{"compound": "CsBr2(110) surface", "space_group": "I4/mmm, tetragonal", "system": "6.9 Å thick film", "method": "WC", "EA [eV]": 3.42}
{"compound": "Cu2SnTe3", "space_group": "Cm, monoclinic", "system": "S_{Te} (next to 3 Cu and 1 Sn), 1-in-15 replacement", "method": "r2SCAN meta-GGA", "energy of substitution [eV]": -0.33}
{"compound": "V2Ir3Zn", "space_group": "P4/mmm", "system": "Au substituting for Zn, 1 in 4", "method": "rev-vdW-DF2", "remark": "doubtful: it includes the strain energy of another functional's geometry", "energy of substitution [eV]": 1.12}
{"compound": "BeCdHgS3", "space_group": "P3m1, trigonal", "system": "neutral V_{Hg}, supercell size: 24 atoms, reference: pure elements", "method": "DFT (PBEsol)", "remark": "doubtful", "energy of formation [eV]": 1.94}
{"compound": "MgMn2O8", "system": "W substituting for Mn in a sheet, 1 in 6", "method": "r²SCAN+rVV10", "remark": "doubtful: the run may have ended in a false, metastable or unconverged electronic or spin state", "computed largest gap near EF [eV]": 2.005, "computed E_LUMO − E_HOMO [eV]": 0.000}
{"compound": "BaAu2SiSe4(001) surface", "space_group": "I222, orthorhombic", "system": "12.4 Å thick film", "method": "HSE06 hybrid DFT", "surface energy γ [J m⁻²]": 0.24}
{"compound": "MnPbTeO6", "space_group": "P312, trigonal", "method": "r²SCAN+rVV10", "remark": "not the ground state; doubtful: it includes the strain energy of another functional's geometry", "heat of formation [eV per atom]": -1.57}
{"compound": "MgRh2Si", "space_group": "P4/mmm", "system": "neutral Mg vacancy, 32-atom cell", "method": "HSEsol", "density of electronic states g(E) within roughly 0.4 eV on either side of the Fermi level [states/eV per atom]": 0.215}
{"compound": "Ga3AlSe3S", "space_group": "P3m1", "system": "Cl substituting for Se (site 6 of 6), 1 in 18", "method": "r²SCAN+D3(BJ)", "cell length a [Å]": 3.705, "c-axis length [Å]": 32.00, "doped-site bond distance d_avg, averaged over the 3 nearest neighbours [Å]": 2.545, "relative change in volume per atom [%]": -0.226}
{"compound": "MgPt2Ga", "space_group": "I4/mmm, tetragonal", "system": "Cd_{Mg}, 1-in-8 replacement", "method": "r²SCAN+D3(BJ)", "energy of substitution [eV]": 1.52}
{"compound": "Ni8B3C", "space_group": "P422, tetragonal", "method": "r2SCAN meta-GGA", "remark": "doubtful: the cell and its end members may not have kept one structure", "mixing energy relative to Ni2B and Ni2C in the I4/mcm structure [meV atom⁻¹]": 3.056}
{"compound": "TiNbW2N4", "space_group": "Amm2, orthorhombic", "system": "neutral N_{i}, supercell size: 24 atoms, reference: pure elements", "method": "DFT (PBEsol)", "energy of formation [eV]": 4.00}
{"compound": "Ti5Ru4Zn", "space_group": "P4/mmm", "method": "PET-OMat-S (machine-learned potential)", "G_Hill [GPa]": 92.91, "Hill-averaged Young's modulus [GPa]": 237.6, "elastic stiffness coefficient c11 [GPa]": 340.6, "elastic stiffness coefficient c12 [GPa]": 100.1, "elastic stiffness coefficient c13 [GPa]": 114.2, "elastic stiffness coefficient c33 [GPa]": 277.3}
{"compound": "Li2AuSn2", "space_group": "Fddd, orthorhombic", "method": "HISS", "density of electronic states g(E) within roughly 0.4 eV on either side of the Fermi level [states/eV per atom]": 0.207}
{"compound": "Nb4IrRhAl6", "space_group": "P-3m1", "method": "MS-B86bl", "cell volume per atom [Å³/atom]": 15.5}
{"compound": "Rb2PdH2", "space_group": "I4/mmm, tetragonal", "method": "PET-OMat-S (machine-learned potential)", "cell volume per atom [Å³/atom]": 24.5}
{"compound": "HgSe", "space_group": "Pnma", "system": "sheet, 2 layers", "method": "HLE16", "ionization potential (IP) [eV]": 6.77, "observed": "HgSe (F-43m): ionisation energy = 5.8 eV (photoelectric threshold)"}
{"compound": "Y3Sb2S(10-10) surface", "space_group": "P-3m1, trigonal", "system": "7.2 Å thick film", "method": "PET-OMAD-S (machine-learned potential)", "surface energy γ [J m⁻²]": 1.24}
{"compound": "Ge4Si9C", "space_group": "Cm, monoclinic", "method": "GFN1-xTB (tight binding)", "cell volume per atom [Å³/atom]": 20.6}
{"compound": "Pt3Au", "space_group": "Pm-3m", "system": "Co substituting for Au, 1 in 8", "method": "r2SCAN meta-GGA", "cell length a [Å]": 3.971, "doped-site bond distance d_avg, averaged over the 12 nearest neighbours [Å]": 2.750, "relative change in volume per atom [%]": -1.063}
{"compound": "La2NiAl4Ge2", "space_group": "I4/mmm", "system": "(101) surface, 16.6 Å film", "method": "HSE06 hybrid DFT", "remark": "doubtful: it includes the strain energy of another functional's geometry", "surface energy γ [J m⁻²]": 1.14}
{"compound": "Mg2Ag3In(10-10) surface", "space_group": "P-3m1, trigonal", "system": "4.1 Å thick film", "method": "HSE06 hybrid DFT", "electron work function [eV]": 3.58}
{"compound": "C40 chromium disilicide(0001) surface", "system": "8.4 Å thick film", "method": "r2SCAN meta-GGA", "electron work function [eV]": 4.19, "observed": "CrSi2 (C40, P6222): work function = 3.9 eV"}
{"compound": "LaYSc6", "space_group": "P-6m2, hexagonal", "system": "neutral La_{Sc} (site 2 of 2), supercell of 24 atoms", "method": "r2SCAN meta-GGA", "density of electronic states g(E) within roughly 0.4 eV on either side of the Fermi level [states/eV per atom]": 1.542}
{"compound": "PbGe2Br6", "system": "neutral Pb_{Ge} in a sheet, supercell of 27 atoms", "method": "HSE06 hybrid DFT", "computed largest gap near EF [eV]": 3.259, "computed E_LUMO − E_HOMO [eV]": 3.259}
{"compound": "Sr2AgO2Br(11-20) surface", "space_group": "R-3m, rhombohedral", "system": "4.0 Å thick film", "method": "WC", "surface energy γ [J m⁻²]": 0.65}
{"compound": "In3Al5P6Sb2", "space_group": "Cm, monoclinic", "system": "neutral V_{Sb} (next to 4 Al), supercell of 48 atoms", "method": "WC", "density of electronic states g(E) within roughly 0.4 eV on either side of the Fermi level [states/eV per atom]": 0.076}
{"compound": "cadmium fluoride(110) surface", "space_group": "P4_2/mnm, tetragonal", "system": "10.8 Å thick film", "method": "HSEsol+SOC", "EA [eV]": 4.91, "observed": "CdF2 (fluorite, Fm-3m): electron affinity = 4 eV (single crystal, photoemission yield)"}
{"compound": "Ca2Pd3Ag", "space_group": "P63/mmc", "system": "neutral Ag vacancy, 36-atom cell", "method": "TPSS", "density of electronic states g(E) within roughly 0.4 eV on either side of the Fermi level [states/eV per atom]": 0.412}
{"compound": "NaRuBi2O6", "space_group": "R3, rhombohedral", "system": "S_{O} (3-fold site), 1-in-18 replacement", "method": "BLYP", "density of electronic states g(E) within roughly 0.4 eV on either side of the Fermi level [states/eV per atom]": 0.485}
{"compound": "TaW5Mo4(110) surface", "space_group": "P4/mmm, tetragonal", "system": "8.9 Å thick film", "method": "BEEF-vdW", "density of electronic states g(E) within roughly 0.2 eV on either side of the Fermi level [states/eV per atom]": 0.814}
{"compound": "naquite (iron monosilicide)", "system": "Ge_{Fe}, 1-in-16 replacement", "method": "DFT (PBEsol)", "total spin magnetic moment of the cell [μB]": 2, "highest spin magnetic moment among all atomic sites [μB]": 0.422}